O vacancy near the Si(001)/SiO2 boundary (model no. 3), 0.9 Å into the Si from interface 1, total charge 0, reaction: among the atoms of Si-Si + NH3, a step that breaks N-H and forms Si-H | r2SCAN + transition-state theory with a kT/h prefactor (remark: one path at one site in one model; a more direct path may be much lower; not checked against measurements) | log10 of the zero-point-corrected forward rate per second (at 125 °C): 9.7 | log10 of the zero-point-corrected forward rate per second (at 400 °C): 11.2 | log10 of the zero-point-corrected reverse rate per second (at 125 °C): 3.1 | log10 of the zero-point-corrected reverse rate per second (at 400 °C): 7.4
4H-SiC, complex formed by arsenic substituting for silicon and chlorine substituting for carbon (AsSi–ClC), at h-C and h-Si lattice sites, total magnetization 1 μB for q = +1 and 0 μB for q = 0 | DD-r2SCAN (remark: depends on the cell's size; such values missed their lab check) | relaxation energy (charge +1, from the geometry of charge 0): 0.54 eV | Huang Rhys factor (charge +1, from the geometry of charge 0): 8.5 | effective phonon energy (charge +1, along the +1/0 configuration coordinate): 58 meV | relaxation energy (charge 0, from the geometry of charge +1): 0.38 eV | Huang Rhys factor (charge 0, from the geometry of charge +1): 5.7 | effective phonon energy (charge 0, along the +1/0 configuration coordinate): 58 meV
ferroelectric LiTaO3 in R3c, indium substituting for lithium (InLi) | DD-RSH-CAM | transition level below conduction band (+2/0): 0.62 eV
gas-phase reaction Ru(acac)2(CO) + cyclo[NHSiH2NHSiH2] → RuH(cyclo[NSiH2NHSiH2])(acac)2(CO), second reactant: a molecular model of a silazane ring of two Si; surface modeled: silicon nitride; acac: acetylacetonate | PW6B95-D3(BJ)//ωB97X-D3(BJ) (remark: not checked against measurements; the pair has a much lower bound form, so the molecule may stay on the site instead; the product's new H bridges the metal and a ligand's carbon; a structure keeps a stray imaginary mode; a species has a lower, rearranged form; the path may end in a higher isomer of the product) | reaction enthalpy at 298 K: 91.0 kJ/mol
VSi2 in P6222, interstitial S, most stable site, S next to 4 Si and 4 V, S taken from H2S with release of H2 | r2SCAN+rVV10 on rescaled r2SCAN geometries (remark: not checked against measurements) | solution energy (without zero-point energy): 5.41 eV | solution energy (with zero-point energy from r2SCAN): 5.34 eV
gaseous InMe2(OiPr), name: isopropoxodimethylindium | binary-encounter-Bethe (BEB) theory on Hartree-Fock orbitals with an ωB97M-V threshold (remark: not checked against measurements) | total electron-impact ionization cross section at 10 eV: 0.276 Å² | total electron-impact ionization cross section at 12 eV: 1.03 Å² | total electron-impact ionization cross section at 15 eV: 2.60 Å²
Si2N2O in Cmc21, Al on Si's site next to F on O's site, charge 0, atom: N with 2 Si at 1.69 Å and 1 Al at 1.79 Å, 1.8 Å from the defect | r²SCAN | Bader charge of N (ground state): -2.31 e | change in the Bader charge of N (from the perfect crystal): 0.00 e
monoclinic HfO2 in P2_1/c, complex formed by lutetium substituting for hafnium and sulfur substituting for oxygen (LuHf–SO), lowest-energy configuration for each charge state | r²SCAN (remark: not checked against measurements) | relaxation volume (charge +1, Fermi level at the valence band top): 15.4 Å³ | relaxation volume (charge +1, Fermi level at the conduction band bottom): 16.3 Å³ | slope of the formation energy with tensile biaxial strain in the (001) plane (charge +1, Fermi level at the valence band top): -261 meV/% | slope of the formation energy with tensile strain under uniaxial stress along [100] (charge +1, Fermi level at the valence band top): -159 meV/%
•Ge≡Ge3 defect near the GeO2/Ge(001) interface, 0.9 Å into the Ge from interface 1, total charge 0, reaction: Ge• + HCl → Ge-Cl + H | r²SCAN (remark: one path at one site in one model; an end point may not be fully relaxed; may include a change elsewhere in the stack; not checked against measurements) | forward barrier: 1.48 eV | reverse barrier: 0.25 eV | reaction energy (final less initial state): 1.23 eV
quartz (SiO2) in P3_221, complex formed by a missing oxygen atom and hydrogen in an interstitial position (v_O–H_i), μ_tot(q = 0) = 1 μB, μ_tot(q = -1) = 0 μB, q = 0 in a metastable atomic configuration | DD-r2SCAN (remark: one charge is never the lowest (negative U); other motions may carry the capture; one vibration describes it poorly; such barriers missed their lab check, and real ones can be far lower) | Marcus capture barrier (electron capture at charge 0): 0.07 eV
MgO in Fm-3m, complex formed by titanium substituting for magnesium and a missing magnesium atom (TiMg–VMg), charge +2, spin 1, about C2v symmetry, nucleus: Ti with 6 O at 1.88 to 2.10 Å, part of the defect, 4.58 Å from the atom with the most spin | HSE (remark: not checked against measurements; HSE06, which gave the structure, may spread the hole too far) | quadrupole coupling eQVzz/h of ⁴⁷Ti: -13.9 MHz | field-gradient asymmetry η: 0.42
unsupported (0001) slab of corundum-type α-Al2O3 (space group R-3c) containing 7 cation layers, indexing cell 4.8 × 4.8 × 13.0 Å, 2×2 surface supercell, bare faces, 2 Ca-for-Al and 1 O vacancy per 78 Å² cell, dopants in the second cation layer from the surface | r2SCAN+rVV10 (remark: this method missed its lab check; includes a lasting rearrangement of the host with the dopants in the middle) | segregation energy from the film's middle (negative if favorable): -0.796 eV per Ca